Calculated properties

When the reaction NH2* → NH2(g) (desorption of a radical) at a surface Si atom at a step's edge on 4H-polytype SiC, (000-1) surface with bilayer steps, remaining dangling bonds terminated by H (H adsorbed on a neighbouring Si atom, 2.62 nm² slab cell) is calculated with HSE06-D3(BJ)//r2SCAN+rVV10 (remark: not checked against measurements), the desorption energy is 4.56 eV. We ran a collision-limit estimate on PBE0-D3(BJ) on the gas-phase reaction BiMe2(OEt) → BiMe2 + OEt (remark: not checked against measurements) and found that its log10 of an upper bound on the high-pressure rate constant in s⁻¹ (200 °C) is -6.6, its log10 of an upper bound on the high-pressure rate constant in s⁻¹ (300 °C) is -2.0 and its log10 of an upper bound on the high-pressure rate constant in s⁻¹ (400 °C) is 1.2. We ran r2SCAN+rVV10 on the etch step (*O)3SiF + HF(g) + H2O(g) → (*O)2SiF2 + *OH + H2O(g) (HF breaking the Si-O back bond, with H2O as the proton's relay) on α-cristobalite SiO2(101) with 4.9 F per nm² (1.63 nm² cell) (remark: this method missed its lab check on barriers; a lower path may exist) and found that its activation barrier (from the adsorbed state) is 0.94 eV, its transition-state energy (relative to the separated reactants) is -0.03 eV and its reverse barrier (from the adsorbed products) is 0.58 eV. When an O atom (bonded to 2 Al at 1.71 to 1.72 Å with an angle of 141°; 5.7 Å from the defect's centre; 1.5 Å into the amorphous Al2O3 from the interface at the N face (000-1) of Al0.25Ga0.75N) at an O vacancy (charge 0; 2.9 Å into the amorphous Al2O3 from the interface at the N face (000-1) of Al0.25Ga0.75N) in a stack of (0001) Al0.25Ga0.75N capped with Al2O3 is calculated with PBEsol ΔSCF on HSE06 geometries (remark: atoms' shifts narrowly missed their lab check; one small model of the interface; the glass has partly ordered), the core-level O 1s binding-energy shift (relative to the mean line inside the amorphous Al2O3 without the defect) is -1.30 eV, the initial-state part of the O 1s shift (relative to the mean line inside the amorphous Al2O3 without the defect) is -1.07 eV and the final-state (screening) part of the O 1s shift (relative to the mean line inside the amorphous Al2O3 without the defect) is -0.23 eV. When the reaction Si2H6(g) → SiH3* + SiH3* (dissociative adsorption) at the two atoms of one dimer (bare Si and bare Si) on pseudomorphic Si0.25Ge0.75(001)-2×1 on the Si lattice (−3.0% strain), with co-adsorbed H on sites surrounding the reaction site (2.36 nm² surface cell) is calculated with HSE06-D3(BJ)//r2SCAN+rVV10 with a ωB97M-V cluster correction (remark: not checked against measurements; one random arrangement of the alloy), the adsorption energy before reaction (negative if bound) is -0.61 eV and the reaction energy (from the separated reactants to the product) is -2.74 eV. When a substitutional C impurity at the B site in c-BN (q = -1, with off-site relaxation of the carbon atom) is calculated with hybrid DFT (HSE06), the on-site force constant of C (softest direction) is 30.9 eV/Å², the on-site force constant of C (intermediate direction) is 48.7 eV/Å² and the on-site force constant of C (stiffest direction) is 50.0 eV/Å². We ran RPBE//r2SCAN+rVV10 on the reaction H2O(g) → OH* + H* (dissociative adsorption) at neighbouring atoms of two dimers in one row (bare Si and bare Si) on 2×1-reconstructed clean Si(001) (2.36 nm² surface cell) (remark: not checked against measurements; the path was followed in a higher electronic state) and found that its reaction energy (from the separated reactants to the product) is -1.81 eV. When Y-substituted Al0.67Sc0.33N in the layered hexagonal phase, kept flat, with Y at 8.33% cation-site occupancy (in-plane lattice fixed to that of wurtzite (0001) at -1% biaxial strain, one Al28Sc16Y4N48 special quasirandom structure) is calculated with r2SCAN+rVV10, the mean Bader charge of Al is 2.51 e, the mean Bader charge of Sc is 1.85 e, the mean Bader charge of Y is 1.92 e and the mean Bader charge of N is -2.24 e. We ran r2SCAN-D4//ωB97X-D3(BJ) on the gas-phase ion-pair formation e⁻ + GeClBr3 → GeClBr2⁺ + Br⁻ + e⁻ (remark: not checked against measurements) and found that its thermochemical threshold energy at 0 K is 8.03 eV. When a substitutional H impurity at the O site in LiNbO3-type LiTaO3 is calculated with hybrid DFT (HSE06) (remark: the host's gap is unsure; this method missed its lab check), the transition level above valence band (+1/0) is 5.00 eV and the transition level below conduction band (+1/0) is 0.49 eV. When Al in an interstitial position in cubic Dy2O3 (Δμ_i = 0 for all elements, relative to the elemental phases) is calculated with r2SCAN with HSE06 band edges (remark: a lower state may be missing; an unsure finite-size correction; the guest's 4f shell is frozen; not checked against measurements), the formation energy with Fermi level in mid gap is -0.76 eV and the most stable charge with Fermi level in mid gap is 3 e. When a surface Si atom (bonded to 4 N, and to Zn of the adsorbate; 1.8 Å below the adsorbate-free surface's top heavy atom) beside reacted ZnEt2 (split into C2H5Zn (on N and Si) and C2H5 (on Si)) on adsorbate-free β-Si3N4(0001) (0.67 nm⁻² coverage) is calculated with PBEsol ΔSCF on r2SCAN+rVV10 geometries (remark: its lab check passed, but had no case like this; the surface is metastable, as it has a lower form; other products may be lower), the core-level Si 2p3/2 binding energy (from the vacuum level of the adsorbate-free surface, calibrated to one measured line) is 106.91 eV and the core-level Si 2p3/2 binding-energy shift (relative to the substrate's own line) is 0.18 eV. We ran RPBE//rev-vdW-DF2 on the reaction CH3CH2CH3* → CH3CH2CH2* + H* on Mo(321) and found that its energy of the transition state relative to the gas-phase reactant is 0.85 eV. We ran r2SCAN-D4//ωB97X-D3(BJ) on the dipolar dissociation (DD) channel e⁻ + ScH2 → H⁻ + [ScH]⁺ + e⁻ (gas phase) (remark: not checked against measurements) and found that its thermochemical threshold energy at 0 K is 8.45 eV. We ran DFT (r2SCAN) on TaN [P-6m2] (WC-type structure, under a constant hydrostatic tension of 2 GPa, in shear on (0001) along [1-100], other stresses relaxed, stress and strain counted from the hydrostatic state) and found that its true shear stress (at 1.4% shear strain) is 3.44 GPa, its true shear stress (at 3.5% shear strain) is 8.54 GPa, its true shear stress (at 7% shear strain) is 16.6 GPa, its true shear stress (at 10.5% shear strain) is 23.6 GPa, its true shear stress (at 12.2% shear strain) is 26.0 GPa and its true shear stress (at 14% shear strain) is 27.7 GPa. We ran B3LYP-D4/C-PCM on the third intermediate in the aqueous cleavage of the Si-N bond of Si(NH2)3-N(SiH3)2 (a cluster model of silicon nitride) by acetic acid (3 further explicit waters, etchant at 1 mol/L, associative path; at this point: adduct) and found that its Si-N distance (bond to the leaving group) is 1.828 Å.